Computed values

formula	symmetry	method	strength of the strongest infrared line [km/mol per formula unit]	strength per volume of all the infrared lines [km/mol per Å³]	share of the strongest infrared line in the strength of all [%]	highest vibration at Γ, without the longitudinal shift [cm⁻¹]
Mg2V2O7 (magnesium pyrovanadate)	C2/m, no. 12	r²SCAN	2976	103.84	22	932
NaLiUO4	Pnma, no. 62	r²SCAN	969	65.76	16	785